SiH2I2 adsorbed on Si-terminated TaSi2(10-12) precovered with 6.5 I per nm², 1.53 nm² cell; RPBE//rev-vdW-DF2 (remark: the same calculation in rev-vdW-DF2 missed its lab check on clean surfaces; the surface itself rearranges; an adsorbed state may be short-lived; it may split as it lands; the search may have missed a lower arrangement of the layer); chemisorption or physisorption energy (negative if bound) 0.16 eV
polar Pca2₁ phase of Hf0.5Zr0.5O2 with 12.5 cat.% Sc and compensating vacancies on 3.12% of O sites, (001) film at 0% biaxial strain, one quasi-random Hf14Zr14Sc4O62 cell, uniform polarization reversal through the tetragonal structure; GGA-PBEsol (remark: the same calculation in r2SCAN+rVV10 missed its lab check; real films switch at far lower fields); forward intrinsic coercive field (maximum-slope estimate from the switching path) 5.6 MV/cm; intrinsic coercive field for backward switching, from the steepest slope of the energy path 5.0 MV/cm
single Ag atom adsorbed at an A-type, square-microfaceted step of Re(0001); transition-state theory on PBEsol with r2SCAN+rVV10's prefactor (remark: the same calculation in r2SCAN+rVV10 missed its lab check on barriers); k_edge per path for hopping along the step foot (T = 25 °C) 810000 s⁻¹; k_edge per path for hopping along the step foot (T = 100 °C) 1.7e+07 s⁻¹; k_edge per path for hopping along the step foot (T = 250 °C) 5.6e+08 s⁻¹; k_edge per path for hopping along the step foot (T = 400 °C) 3.9e+09 s⁻¹
reaction SiH2I2* → SiHI2* + H* on Si-terminated IrSi(011) (axes b < a < c) precovered with 4.4 PF3 per nm², 1.57 nm² cell; rev-vdW-DF2 (remark: this method missed its lab check on clean surfaces' barriers; the barrier may be too low, as DFT didn't follow the whole path; it binds differently on the clean surface); ΔE_a,app (covered − clean), with gas-phase reference states 1.77 eV
Ga at the coincidence interface of Cu(111) with Ta-terminated trigonal Ta2N(0001), one solute atom per 0.72 nm², matched at 13:9 surface cells, rotated by 13.9°, Ta2N strained by -1.2% and -1.2%; GGA-PBEsol (remark: the same calculation in r2SCAN missed its lab check; an idealized interface, with no sites tried inside the Ta2N; the conductor would break within itself first); Δ(2γ_int) per solute atom in the Rice-Wang model, solute on the Ta2N fracture surface (negative = embrittling) -0.06 eV
gaseous ZrCpH2, name: (cyclopentadienyl)dihydridozirconium; binary-encounter-Bethe (BEB) theory on G0W0 levels//ωB97X-D3(BJ) (remark: not checked against measurements); Maxwellian EII rate coefficient at kT_e = 2 eV 1.3e-15 m³/s; Maxwellian EII rate coefficient at kT_e = 3 eV 7.4e-15 m³/s; Maxwellian EII rate coefficient at kT_e = 5 eV 3.7e-14 m³/s; Maxwellian EII rate coefficient at kT_e = 10 eV 1.5e-13 m³/s
an As vacancy near the interface of Al2O3 on cation-terminated In0.5Ga0.5As(001), 2.0 Å into the In0.5Ga0.5As from interface 1, the upper cation-terminated (001) face of In0.5Ga0.5As against Al2O3, at a site bonded to 2 Ga + 2 In; HSE (remark: one site in one model); net spin polarization N↑ − N↓ in charge state +3 0.00 μ_B; shortest Ga-In distance across the vacancy in charge state +3 5.06 Å
reaction SiH3CH3* → CH3* + SiH3* on Si-terminated Mo3Si(110) precovered with 7.4 CH3 per nm², 1.35 nm² cell; harmonic transition-state theory on r2SCAN+rVV10//rev-vdW-DF2 (remark: the same calculation in rev-vdW-DF2 missed its lab check on clean surfaces' barriers; the layer rearranges into a lower form than its reference; the layer has a lower arrangement that the search missed; the layer rearranges into a higher form than its reference, and a lower one may exist); log10 of the reverse rate constant in s⁻¹ at 300 °C, per site at unit coverages 10.4
pre-reaction complex of the gas-phase ligand exchange SiH(OCH3)3 + BH3 → SiH2(OCH3)2 + BH2OCH3, singlet; ωB97X-D3(BJ); S_rel (298 K, 1 bar, separated reactants as zero) -160.0 J/(mol K); Hirshfeld group charge Q of the atoms originating from the first reactant 0.34 e
amorphous In-Ga-O with In:Ga = 2:1, O atom (bonded to 3 In and 1 Ga; 2.34 Å from the defect) at an O vacancy (charge 0; the missing O was bonded to 2 In and 2 Ga; nearest metals In at 1.8 Å, Ga at 1.8 Å, In at 2.1 Å, Ga at 2.3 Å and Ga at 3.7 Å); r²SCAN (remark: not checked against measurements; a learned potential made the glass; with the core hole its sign may differ); initial-state contribution to the O 1s binding energy shift from the average over O atoms in the defect-free film 0.49 eV; initial-state O 1s core-level shift (CLS) from the same atom's binding energy in the pristine structure 0.32 eV
ferroelectric Pca2_1 Hf0.5Zr0.5O2(001) film sandwiched between Ti-terminated TiN(111) electrodes under short-circuit conditions, 8 cation planes thick, ordered alloy, rock-salt TiN strained to fit the film, abrupt single-domain model, polarization counted from cubic fluorite, with La in place of all the outermost cations and 1/2 O removed for each outermost cation at its top interface, polarized toward the top interface, planes counted from the interface that the polarization points away from; r2SCAN+rVV10 (remark: not checked against measurements); Fermi-level density of states of cation layer 1 0.22 per eV per cation; Fermi-level density of states of cation layer 2 0.011 per eV per cation; Fermi-level density of states of cation layer 3 0.0015 per eV per cation; Fermi-level density of states of cation layer 4 0.00015 per eV per cation; Fermi-level density of states of cation layer 5 0.00019 per eV per cation; Fermi-level density of states of cation layer 6 0.0018 per eV per cation
amorphous SiO2 with 1.4 free OH per nm², ligand transfer O* + CH3COCl → O-CO(CH3)* + Cl*, which hands Cl to a top Si atom (originally bonded to 4 O), 1.45 nm² cell; RPBE//r2SCAN+rVV10 (remark: not checked against measurements; a higher saddle may lie on the way; a lower path may exist; one patch of a glass that a learned potential made; the barrier may be largely the molecule's release from another site; the site is in a strained three-membered ring; the surface is metastable, as it has a lower form); energy barrier from the adsorbed state 1.79 eV; energy of the TS referenced to the separated reactants 1.67 eV; transition-state energy relative to the final state, E_TS − E_FS 2.06 eV
NH2NH on the (321) surface of molybdenum precovered with 3.0 (CH3)3CN species per nm², 1.67 nm² cell; rev-vdW-DF2 (remark: this method missed its lab check on clean surfaces; the layer rearranges into a lower form than its reference; the search may have missed a lower arrangement of the layer; the clean surface's cell may differ in width); change in adsorption energy relative to the clean surface (positive = weaker binding) 0.33 eV
amorphous In-Ga-O with In:Ga = 3:1, O atom (bonded to 4 In at 2.08 to 2.36 Å), defect-free, quenched sample 6; r²SCAN (remark: such values missed their lab check; a learned potential made the glass); C_Q(¹⁷O) 1.51 MHz; electric field gradient asymmetry parameter 0.73
rutile GeO2 [P42/mnm], Fe at the Ge position (Fe_Ge), charge -1, spin 5/2, about D2h symmetry, nucleus: Fe with 6 O at 1.96 to 1.99 Å, part of the defect and with the most spin; DD-PBE0 on HSE06 geometries; local spin population from Voronoi analysis 4.307 electrons
polar Pca2₁ phase of Hf0.5Zr0.5O2 with 6.25 cat.% Sr and compensating vacancies on 3.12% of O sites, clamped to the polar phase's (001) plane at +2% biaxial strain, in its own lowest orientation, one quasi-random Hf15Zr15Sr2O62 cell; r2SCAN+rVV10 (remark: not checked against measurements); shortest pseudocubic lattice parameter 4.995 Å; length of the middle pseudocubic axis 5.146 Å; largest pseudocubic lattice parameter 5.380 Å
acid–base equilibrium [Pd(C2H7NO)(H2O)2]²⁺ ⇌ H⁺ + [Pd(C2H6NO)(H2O)2]⁺ in aqueous medium, ligand, in any protonation state: ethanolamine; r2SCAN-D4/SMD//B3LYP-D4 with no outer waters and a literature proton hydration energy (remark: the same calculation in ωB97M-V/SMD missed its lab check; the method's mean absolute error on like measurements is 4.0 log units); −log₁₀ K_a (T = 25 °C) -1.2
Si2N2O [Cmc21], interstitial Zr (Zr_i) diffusion, path: the lowest for long-range travel along one line, charge +2; HSE (remark: not checked against measurements); E_m 1.29 eV; pressure derivative of the migration barrier, dE_m/dP 3.5 Å³
Si dangling bond (backed by two O and one Si) with added CH3 near the interface of SiO2 on Si(110), 1.4 Å into the amorphous SiO2 from interface 1; r²SCAN (remark: one site in one model; this method missed its lab check); length of the C-H bond, charge 0 1.089 Å; ω_e of the C-H stretch, charge state 0 3106 cm⁻¹; anharmonic C-H stretch vibration wavenumber, q = 0 2990 cm⁻¹; harmonic ν̃(C–D) for defect charge 0 2280 cm⁻¹; C-D stretch frequency including anharmonicity, defect charge 0 2218 cm⁻¹
a-In–Ga–Zn–O with cation ratio In:Ga:Zn = 4:1:1, Ga atom (neighbours O at 1.84, 1.85, 1.85 and 1.88 Å; nearest metal In at 3.06 Å), defect-free, quenched sample 7; r²SCAN (remark: not checked against measurements; a learned potential made the glass); initial-state contribution to the Ga 1s binding energy shift from the average over Ga atoms in the defect-free film 0.13 eV
amorphous Ga-Zn-O with Ga:Zn = 2:1, O atom (bonded to 2 Ga and 1 Zn; to 2 Ga and 2 Zn without the defect; 3.85 Å from the defect) at interstitial H (charge +1; as a hydroxyl; nearest metals Zn at 2.4 Å, Zn at 2.5 Å, Ga at 2.6 Å, Zn at 2.7 Å and Ga at 3.0 Å); r²SCAN (remark: such values missed their lab check; a learned potential made the glass; includes a lasting rearrangement of the glass); C_Q(¹⁷O) 3.84 MHz; electric field gradient asymmetry parameter 0.26
the reaction Al(C2H5)2(Cp)* → Al(C2H5)(Cp)* + C2H5* on Al/Ru-terminated RuAl(110); optB88-vdW//rev-vdW-DF2 (remark: this method puts whole depositions too far uphill; an adsorbate's ring lies on the surface, and has nearly left its metal); surface reaction energy ΔE, each adsorbate in its own cell -0.15 eV
gas-phase ion-pair formation e⁻ + MgCp(NHtBu) → Mg(NHtBu)⁺ (rearranged) + Cp⁻ + e⁻; B2GP-PLYP-D3(BJ)//ωB97X-D3(BJ) (remark: not checked against measurements); 0 K thermochemical limit for the reaction 8.40 eV
amorphous In-Ga-Zn oxide (In:Ga:Zn = 5:1:3), O atom (bonded to 1 In, 1 Ga and 1 Zn; 2.80 Å from the defect) at interstitial H (charge -1; as H on metal; nearest metals In at 1.8 Å, In at 1.9 Å, Zn at 2.8 Å, Ga at 2.9 Å and Zn at 3.2 Å); LAK on r2SCAN geometries (remark: such values missed their lab check; a learned potential made the glass; usually not the lowest form at this charge); C_Q(¹⁷O) 3.80 MHz
pre-reaction complex of the gas-phase protolysis Ru(OH)Cl3 + H2O → Ru(OH)2Cl2 + HCl, singlet; PBE0-D3(BJ)//ωB97X-D3(BJ) (remark: not checked against measurements); enthalpy relative to the separated reactants at 298 K -83.1 kJ mol⁻¹
the reaction Al(N(CH3)2)3* → Al(N(CH3)2)2* + N(CH3)2* on Al/Sc-terminated Al3Sc(111) precovered with 3.4 N(CH3)2 per nm², 2.03 nm² cell; RPBE//rev-vdW-DF2 (remark: the layer rearranges into a higher form than its reference, and a lower one may exist; any barrier to entering the layer is left out); apparent activation energy relative to the gas-phase reactant 2.75 eV
4H-SiC [P63mc], vacancy of Si next to interstitial O, on the hexagonal site of Si, net spin 1 μB at charge +1 and 0 μB at charge 0; HISS (remark: the same atoms are lower as another defect; the spin is unsure; may be a broken-symmetry spin state; this method missed its lab check); (+/0) level relative to the valence band maximum 0.88 eV; (+/0) level's depth below the conduction band minimum 2.80 eV
one additional Br atom incorporated in an amorphous Ta36Si14N50 matrix, mean over cells, without zero-point energy; PBEsol on rescaled r2SCAN geometries (remark: not checked against measurements; a most stable site has a host atom moved to another place, and a lower one may have been missed; the glass itself settled at a site, which makes this unsure; a learned potential made the glass); solution energy E_sol at the lowest-energy site (per atom, referenced to Br2 gas) -0.34 eV
the second transition state in the aqueous cleavage of the Si-N bond of Si(OSi(OH)3)(OH)2-NHSiH3 (a cluster model of nitride with silica on it) by water (helped by NH3), 3 further explicit waters, etchant at 1 mol/L, associative path; at this point: H transfer; ωB97M-V/SMD//B3LYP-D4; Wiberg bond order (WBO) of the silicon–nitrogen bond to the leaving group 0.52; IAO partial charge of the central Si 1.83 e; IAO partial charge of the leaving nitrogen atom -1.07 e
amorphous In-Zn-O with In:Zn = 5:1, In atom (bonded to 5 O; 3.37 Å from the defect) at interstitial H (charge +1; as a hydroxyl; nearest metals In at 2.6 Å, In at 2.6 Å, In at 2.6 Å, In at 2.8 Å and In at 3.4 Å); LAK on r2SCAN geometries (remark: such values missed their lab check, which had only other elements; a learned potential made the glass; the sign means little, as η is near 1); ¹¹⁵In quadrupole coupling C_Q (eQV_zz/h) -189 MHz
(0001)-oriented wurtzite-phase ZnO, surface-hydroxylated to 5.6 bridging OH groups/nm², C atom (in C2H6Al; bonded to 3 H and Al; C-Al 1.96 Å) of reacted AlMe3 (split into C2H6Al (on O) and CH3 (on Zn)), coverage 0.92 per nm²; r2SCAN+rVV10 (remark: the slab has an unscreened polarization field; other products may be lower); smallest bonded C–H distance 1.09 Å; longest C–H bond 1.10 Å; height relative to the topmost heavy atom of the surface before adsorption 3.4 Å
Ge(100)-(2×1), with one Cl on each dimer atom, one impact of a neutral 25 eV Ar atom, incident along the normal, on a line that passes 0.71 Å from Ge 2.6 Å below the top and 1.29 Å from Ge 4.0 Å below the top, slab at 0 K, at the moment of the greatest force on the projectile; PBEsol on r2SCAN geometries (remark: not checked against measurements; one trajectory, not a mean); system potential energy measured from that of the unperturbed target and the free projectile 16.62 eV